First-principles data

Formula, Space group, Case, Functional, Remark, Result
OH-terminated amorphous SiO2 (4.1 OH nm⁻²), -, "N atom (in C7H11HfN; bonded to 2 C and Hf; accepting an H bond from O) of the adsorbed product of the step O-H* + O-Hf(C5H5)(NMe2)2* → (O)2Hf(C5H5)(NMe2)* + HNMe2 (earlier: HfCp(NMe2)3 binds at O-H and loses NMe2 as HNMe2), coverage 0.69 per nm²", PBEsol ΔSCF on r²SCAN+rVV10 geometries, "not checked against measurements; one small patch, and a learned potential made the glass; the surface is metastable, as it has a lower form; the product may have lower forms", "core-level N 1s binding-energy shift relative to N bonded to 2 C and Hf in gaseous HfCp(NMe2)3, a mean over 3 such atoms 0.96 eV"
h-BN, -, "substitutional magnesium impurity at the boron site complexed with a vacant nitrogen site, at the measured lattice, charge -2, atom: N with 2 B at 1.38 Å and 1 Mg at 1.92 Å, 1.9 Å from the defect", PBEsol ΔSCF on r²SCAN geometries, such values missed their lab check, N 1s BE shift vs. pristine crystal -3.89 eV
Si3N4/GaN (polar faces), -, N atom (bonded to 3 Si at 1.68 to 1.81 Å; 2.8 Å from the defect's centre; 5.1 Å into the amorphous Si3N4 from the interface at the Ga face (0001) of GaN) at an N dangling bond (backed by two Si) (charge -1; 3.2 Å into the amorphous Si3N4 from the interface at the Ga face (0001) of GaN) in a stack, PBEsol ΔSCF on HSE06 geometries, atoms' shifts narrowly missed their lab check; one small model of the interface; the defect has rebonded away from its first site, N 1s core-level shift relative to the same atom in the defect-free structure -0.28 eV; initial-state contribution to the N 1s core-level shift relative to the same atom without the defect -0.32 eV; final-state (screening) contribution to the N 1s binding energy shift relative to the same atom in the defect-free structure 0.04 eV
wurtzite ZnO(10-10) fluorinated to 11.9 F/nm², -, "N atom (bonded to 2 C, and to Zn of the surface) of intact adsorbed pyridine, coverage 0.75 per nm²", r²SCAN ΔSCF on r²SCAN+rVV10 geometries, "not checked against measurements; the surface is metastable, as it has a lower form; a bond of the surface opens", N 1s chemical shift relative to N bonded to 2 C in gas-phase C5H5N 1.94 eV; initial-state part of the N 1s shift (relative to N bonded to 2 C in gaseous pyridine) 3.17 eV; final-state (screening) part of the N 1s shift (relative to N bonded to 2 C in gaseous pyridine) -1.23 eV
"hydroxylated monoclinic HfO2(-111), with 2.3 terminal OH and 2.3 bridging OH per nm²", -, "N atom (in C8H20HfN2; bonded to 2 C and Hf, and to Hf of the surface) of the adsorbed product of the step O-H* + O-Hf(NEt2)3* → (O)2Hf(NEt2)2* + HNEt2 (earlier: Hf(NEt2)4 binds at O-H and loses NEt2 as HNEt2), coverage 0.76 per nm²", r²SCAN ΔSCF on r²SCAN+rVV10 geometries, not checked against measurements; the product may have lower forms, "N 1s XPS chemical shift relative to N bonded to 2 C and Hf in gaseous TDEAH, Hf(NEt2)4 0.13 eV"
Si3N4/Al0.25Ga0.75N (polar faces), -, N atom (bonded to 2 Al at 1.83 to 2.02 Å and 2 Ga at 1.90 Å; 4.6 Å from the defect's centre; 1.3 Å into the Al0.25Ga0.75N from the interface at the N face (000-1) of Al0.25Ga0.75N) at an N vacancy (charge 0; spin moment 1 μB; 5.8 Å into the Al0.25Ga0.75N from the interface at the N face (000-1) of Al0.25Ga0.75N) in a stack, r²SCAN ΔSCF on HSE06 geometries, atoms' shifts narrowly missed their lab check; one small model of the interface; the mean of any spin-split line, N 1s core-level shift relative to the same atom in the defect-free structure 0.86 eV
SiO2-on-Si3N4 structure, -, N atom (bonded to 3 Si at 1.72 to 1.91 Å; 1.9 Å from the defect's centre; 5.0 Å into the amorphous Si3N4 from the other interface) at a Si dangling bond (backed by three N) (charge -1; 6.9 Å into the amorphous Si3N4 from the interface) in a stack, PBEsol ΔSCF on HSE06 geometries, atoms' shifts narrowly missed their lab check; one small model of the interface, N 1s core-level shift relative to the same atom in the defect-free structure -1.32 eV; initial-state contribution to the N 1s core-level shift relative to the same atom without the defect -1.06 eV; final-state (screening) contribution to the N 1s binding energy shift relative to the same atom in the defect-free structure -0.26 eV
SiO2/GaN (polar faces), -, N atom (bonded to 4 Ga at 1.86 to 1.95 Å; 1.9 Å from the defect's centre; 1.6 Å into the GaN from the interface at the Ga face (0001) of GaN) at a Ga dangling bond (backed by three N) (charge +1; 1.1 Å into the GaN from the interface at the Ga face (0001) of GaN) in a stack, r²SCAN ΔSCF on HSE06 geometries, atoms' shifts narrowly missed their lab check; one small model of the interface, N 1s core-level shift relative to the same atom in the defect-free structure 1.00 eV
OH-terminated amorphous InGaZnO4 (6.9 OH nm⁻²), -, "N atom (bonded to 2 C and Ga; accepting an H bond from O) of intact adsorbed Ga(NMe2)3, coverage 0.86 per nm²", PBEsol ΔSCF on r²SCAN+rVV10 geometries, "not checked against measurements; one small patch, and a learned potential made the glass; the surface is metastable, as it has a lower form; a bond of the surface opens", core-level N 1s binding-energy shift (relative to N bonded to 2 C and Ga in gaseous Ga(NMe2)3) -0.22 eV
clean β-Si3N4(0001) slab, -, "N atom (bonded to 2 C and Sn; N-C 1.37 to 1.46 Å, N-Sn 2.10 Å) of intact adsorbed Sn(NMe2)4, coverage 0.67 per nm²", r²SCAN ΔSCF on r²SCAN+rVV10 geometries, "not checked against measurements; the surface is metastable, as it has a lower form", shift in N 1s binding energy from that of N bonded to 2 C and Sn in tetrakis(dimethylamido)tin(IV) vapour 1.20 eV; initial-state N 1s binding-energy shift vs. N bound to 2 C and Sn in gas-phase TDMASn 2.51 eV; ΔBE_FS(N 1s) vs. N bonded to 2 C and Sn in gas-phase Sn(N(CH3)2)4 -1.31 eV
bare amorphous Al2O3, -, "N atom (bonded to 2 C, and to Al of the surface) of intact adsorbed pyridine, coverage 0.90 per nm²", HSE06 ΔSCF on r²SCAN+rVV10 geometries, "not checked against measurements; one small patch, and a learned potential made the glass; a bond of the surface opens; less sure, as electrons probably drifted into a level that the hole pulls down", N 1s chemical shift relative to N bonded to 2 C in gas-phase C5H5N 2.24 eV
"Ir(111), with a quarter layer of O in fcc hollows (2×2)", -, "N atom (in C4H12N2Si; bonded to 2 C and Si, and to Ir of the surface) of reacted SiH2(NMe2)2 (split into C4H12N2Si (on Ir and O), H (on O) and H (on Ir)), coverage 0.98 per nm²", r²SCAN ΔSCF on r²SCAN+rVV10 geometries, not checked against measurements; other products may be lower, "core-level N 1s binding-energy shift (relative to N bonded to 2 C and Si in gaseous SiH2(NMe2)2, after adding the adsorbate-free surface's work function) 0.53 eV; initial-state part of the N 1s shift (relative to N bonded to 2 C and Si in gaseous SiH2(NMe2)2, after adding the adsorbate-free surface's work function) 3.33 eV; final-state (screening) part of the N 1s shift (relative to N bonded to 2 C and Si in gaseous SiH2(NMe2)2, after adding the adsorbate-free surface's work function) -2.80 eV"
"uncovered, distorted (100) face of TaN in its cubic phase", -, "N atom (bonded to H, C and Si, and to Ta of the surface; one of 2 alike) of intact adsorbed SiH2(NHtBu)2, coverage 0.65 per nm²", RPBE ΔSCF on r²SCAN+rVV10 geometries, "not checked against measurements; the thin slab distorts; the surface is metastable, as it has a lower form; the slab is probably too thin, so it may be 0.4 eV off; the hole is probably overscreened in this small cell", "core-level N 1s binding-energy shift (relative to N bonded to H, C and Si in gaseous SiH2(NHtBu)2, after adding the adsorbate-free surface's work function) -0.46 eV"
alpha-GaN, -, "substitutional scandium impurity at the gallium site complexed with a vacant gallium site, charge -3, atom: N with 2 Ga at 1.84 Å and 1 Sc at 1.93 Å, 1.9 Å from the defect", PBEsol ΔSCF on r²SCAN geometries, such values missed their lab check, N 1s BE shift vs. pristine crystal -2.82 eV
hydroxylated anatase TiO2(001) at a terminal OH coverage of 4.7 nm⁻², -, "N atom (in C7H20NSi, which has no bond to the surface; bonded to H, 2 C and Si; donating an H bond to O) of reacted SiMe3(NEt2) (turned into C7H20NSi (with H from the slab, with no bond to the surface)), coverage 0.78 per nm²", PBEsol ΔSCF on r²SCAN+rVV10 geometries, not checked against measurements; the real surface's full reconstruction is left out; other products may be lower, core-level N 1s binding-energy shift (relative to N bonded to 2 C and Si in gaseous SiMe3(NEt2)) 2.88 eV
AlN(0001) with OH (θ = 3/4) and H2O (θ = 1/4) coadsorbed on separate top-layer Al atoms, -, "N atom (bonded to 2 C and Hf; accepting an H bond from O; one of 3 alike) of intact adsorbed Hf(NMe2)4, coverage 1.00 per nm²", r²SCAN ΔSCF on r²SCAN+rVV10 geometries, "not checked against measurements; the slab has an unscreened polarization field; the surface is metastable, as it has a lower form; at best metastable, as a reacted form is lower", N 1s core-level shift with respect to N bound to 2 C and Hf in gas-phase Hf(NMe2)4 -0.38 eV; ΔBE_initial(N 1s) relative to N bound to 2 C and Hf in gas-phase TDMAHf 0.52 eV; final-state relaxation part of the N 1s chemical shift relative to N bonded to 2 C and one Hf in an isolated Hf(NMe2)4 molecule -0.90 eV
hydroxylated m-ZrO2(-111) at a bridging OH coverage of 4.5 nm⁻², -, "N atom (bonded to 3 F, and to Zr of the surface) of intact adsorbed NF3, coverage 0.75 per nm²", HSE06 ΔSCF on r²SCAN+rVV10 geometries, "not checked against measurements; at best metastable, as a reacted form is lower; less sure, as electrons probably drifted into a level that the hole pulls down; functionals disagree widely", N 1s core-level shift with respect to N bound to 3 F atoms in gaseous NF3 -1.56 eV
TiN(111) with a complete NH monolayer at the would-be N positions, -, "N atom (in C7H13N2Ti; bonded to 2 C and Ti; accepting an H bond from N) of the adsorbed product of the step N-Ti(C5H5)(NMe2)2* + NH3 → N-Ti(C5H5)(NH2)(NMe2)* + HNMe2 (earlier: TiCp(NMe2)3 binds at N-H and loses NMe2 as HNMe2), coverage 1.08 per nm²", PBEsol ΔSCF on r²SCAN+rVV10 geometries, not checked against measurements; an idealized termination; the product may have lower forms; the hole is probably overscreened in this small cell, "core-level N 1s binding-energy shift (relative to N bonded to 2 C and Ti in gaseous TiCp(NMe2)3, after adding the adsorbate-free surface's work function) -1.88 eV"
Al2SiO5/GaN(0001) interface, -, N atom (bonded to 4 Ga at 1.89 to 2.04 Å; 1.9 Å from the defect's centre; 1.5 Å into the GaN from the interface at the Ga face (0001) of GaN) at a Ga dangling bond (backed by three N) (charge +1; 1.2 Å into the GaN from the interface at the Ga face (0001) of GaN) in a stack, PBEsol ΔSCF on HSE06 geometries, atoms' shifts narrowly missed their lab check; one small model of the interface, "N 1s core-level shift relative to the mean binding energy inside defect-free GaN 0.95 eV; N 1s initial-state shift with respect to the average binding energy in the interior of the GaN without the defect 0.94 eV; N 1s core-level shift due to final-state screening, measured from the interior average of the GaN with the defect absent 0.01 eV"
HfO4Zr, "Pc, No. 7", "substitutional nitrogen impurity at the oxygen site complexed with a substitutional yttrium impurity at the zirconium site, polar orthorhombic phase, Hf and Zr in alternate (001) planes, charge +2, on the O site with 2 Hf at 2.04 to 2.13 Å and 1 Zr at 2.17 Å, atom: N with 2 O at 1.47 to 1.48 Å and 2 Hf at 2.11 to 2.27 Å, part of the defect", HSE06 ΔSCF on r²SCAN geometries, such values missed their lab check, N 1s binding energy minus that of nitrogen substituting for oxygen in charge state -1 6.33 eV
a-SiO2 between two TiN(001) contacts (1.7 extra O/nm²), -, N atom (bonded to 1 Si at 1.72 Å and 5 Ti at 2.16 to 2.66 Å; 3.0 Å from the defect's centre; 0.5 Å outside the electrode's outer plane) at an N vacancy (in the electrode's outer plane) in a stack, r²SCAN ΔSCF, atoms' shifts narrowly missed their lab check; one small model of the interface, N 1s core-level shift relative to the same atom in the defect-free structure 0.24 eV
clean Co(0001), -, "N atom (bonded to N, and to 3 Co of the surface) of intact adsorbed N2O, coverage 1.19 per nm²", r²SCAN ΔSCF on r²SCAN+rVV10 geometries, "not checked against measurements; at best metastable, as a reacted form is lower", "N 1s XPS BE shift (ref. N bonded to N in N2O gas, adsorbate-free surface WF added) -5.75 eV; initial-state term of ΔE_B(N 1s) relative to N bonded to N in gaseous N2O (adsorbate-free work function φ added to the surface E_B) -0.44 eV; final-state part of ΔBE(N 1s) vs. N bonded to N in N2O(g) (work function Φ of the adsorbate-free surface added) -5.31 eV"
"OH-covered β-Ga2O3(010) (terminal hydroxyl density 5.8 nm⁻², bridging hydroxyl density 5.8 nm⁻²)", -, "N atom (in C6H18N3Zr; bonded to 2 C and Zr; one of 2 alike) of the adsorbed product of the step O-H* + Zr(NMe2)4 → O-Zr(NMe2)3* + HNMe2, coverage 0.73 per nm²", r²SCAN ΔSCF on r²SCAN+rVV10 geometries, not checked against measurements; the product may have lower forms, change in N 1s binding energy from that of N bonded to 2 C and Zr in tetrakis(dimethylamino)zirconium vapour -0.76 eV; initial-state effect on the N 1s XPS shift from N bound to 2 C and Zr in the free Zr(NMe2)4 molecule 0.06 eV; screening contribution to the N 1s binding-energy shift relative to N bonded to 2 C and Zr in tetrakis(dimethylamido)zirconium vapour -0.82 eV
Si3N4-covered Si(001), -, N atom (bonded to 3 Si at 1.67 to 1.73 Å; 4.3 Å from the defect's centre; 3.7 Å into the amorphous Si3N4 from the other interface) at interstitial H (charge -1; 4.6 Å into the amorphous Si3N4 from the interface) in a stack, PBEsol ΔSCF on HSE06 geometries, atoms' shifts narrowly missed their lab check; one small model of the interface, N 1s core-level shift relative to the same atom in the defect-free structure -0.14 eV; initial-state contribution to the N 1s core-level shift relative to the same atom without the defect -0.13 eV; final-state (screening) contribution to the N 1s binding energy shift relative to the same atom in the defect-free structure -0.01 eV